DFT results

formula & symmetry & theory & result \\
\hline
MgHf5N6 & #12 & DFT-r2SCAN & lattice parameter a 5.491 angstrom; lattice constant b 9.519 angstrom; unit cell dimension c 5.495 angstrom; calculated density 12.28 g cm⁻³; average nearest-neighbor distance 2.223 angstrom; β (conventional cell) 109.5 ° \\
PbHgSeS & Pm & HSE12s & calculated band gap 1.18 eV \\
CuAg3Zn2Si2S8 & C2 & DFT-r2SCAN & atomic volume 20.0 Å^3/atom \\
HfGeSe & #129 & DFT-HSE06 & calculated highest occupied to lowest unoccupied eigenvalue gap 0.000 eV \\